First-principles data

Within r²SCAN, an extra Mn atom in organosilicate glass (SiCOH) with one methyl group to each Si (+1 charge state, average over supercells) (remark: the glass is a bond-switching model) is found to have a Bader charge of manganese (Mn) at the saddle point of the diffusion hop of 0.93 e, a total spin moment at the transition state (TS) of the hop of 6 μ_B, a Mn nearest-neighbor distance at the top of the migration barrier of 2.35 Å and an elastic strain energy of the glass network at the migration transition state of 0.58 eV.
Within r²SCAN, Mn on Ru's site in RuSi (space group Pm-3m) is found to have a Bader charge on Mn of -0.02 e, a Mn site moment, m(Mn) of 0 μ_B, a relaxation volume of -4.0 Å^3, a shortest Mn-Si interatomic distance of 2.45 Å and a shortest Mn-Ru interatomic distance of 2.92 Å.